crystal, functional, result
"B for Si in plane 2 (site 4, with 1 Ti and 4 Si as neighbours) at a contact of amorphous Ti0.50Si0.50 on Si, sample 7", "r²SCAN (our DFT code, unrelaxed)", segregation energy from the bulk -0.31 eV; shift of the electron barrier 0.208 eV
"gallium diffusion via the Si⁰–Si²⁺–O pathway at the SiO2/Si(110) interface (model E, entry 32, d(Si–Si) = 2.33 Å, ∠Si–O–Si = 138°)", HSE06, formation energy relative to the atom in crystalline Si 3.18 eV; energy change in the hop -0.740 eV; migration barrier 0.58 eV
Mo Σ3(112) grain boundary, "r²SCAN (our DFT code, on a learned potential's structure, mesh ang: 45.5)", boundary energy 0.67 J/m²
"Si(001)/SiO2 interface (model A) with Si hopping via O-Si⁴⁺-O around site 1 (θ(Si-O-Si) = 118°, 132°)", "r²SCAN (VASP, on a learned potential's structure, repeats: 2x2x1)", formation energy relative to the atom in crystalline Si 4.79 eV
Co Σ5(100) twist GB with interstitial F at site 3 and with C and B substituted at the loose and tight sites respectively, r2SCAN, segregation energy per defect -1.20 eV; excess volume 0.944 Å
"As_Si at the a-Ti0.50Si0.50/Si contact (plane 3, site 4, 4 Si neighbours, sample 15)", "r²SCAN (our DFT code, on VASP's structure, k points: 4)", segregation energy from the bulk -0.49 eV; shift of the electron barrier -0.435 eV
"Al_Si at the a-Ti0.50Si0.50/Si contact (plane 3, site 1, 4 Si neighbours, sample 11)", "r²SCAN (VASP, relaxed, k points: 4)", segregation energy from the bulk -0.64 eV; shift of the electron barrier 0.218 eV; volume added by the dopant 1.62 Å³
"Ga for Si in plane 4 (site 2, with 2 Ge and 2 Si as neighbours) at a contact of amorphous Ti0.62(Si,Ge)0.38 on Si0.5Ge0.5, sample 1", r2SCAN, "volume added by the dopant 0.992 Å³; energy left once the dopant is taken out 0.0012 eV; volume change left once the dopant is taken out, in size 0.45 Å³"